DFT results

Cs2TeO2F4 (space group C2/m) by hybrid DFT (HSE06) => computed smallest direct gap 5.235 eV
LaCoC(010) (space group No. 14), 6.2 Å thick film by hybrid DFT (HSE06) => computed smallest direct gap 0.574 eV
MgCdZnTe<sub>3</sub>(010) (space group No. 44), 8.9 Å thick film by hybrid DFT (HSE06) => computed smallest direct gap 2.628 eV
CsZnBr<sub>3</sub>(110) (space group No. 12), 7.7 Å thick film by hybrid DFT (HSE06) => computed smallest direct gap 5.221 eV
Li<sub>3</sub>LaAs<sub>2</sub>(10-10) (space group No. 164), 7.5 Å thick film by hybrid DFT (HSE06) => computed smallest direct gap 1.077 eV
ordered InAs<sub>0.8</sub>Sb<sub>0.2</sub>(100) (space group No. 44), 4.4 Å thick film by DFT (r2SCAN) => computed smallest direct gap 1.777 eV
BaAl2Te4 (space group P4/nbm), (101) surface, 10.5 Å film by HISS (remark: doubtful: the cells may differ in a second way, such as a distortion that only some of them made, so their differences needn't come from the stated change) => computed smallest direct gap 2.673 eV
Cs2BaSn2S4 (space group C2/m), (010) surface, 8.3 Å film by DFT-PBEsol => computed smallest direct gap 1.455 eV